Computed values

## ordered CrSe0.5Te0.5 (space group P4mm), isolated sheet, 1 layer
rev-vdW-DF2 results
largest spin moment on one atom: 0.347 μB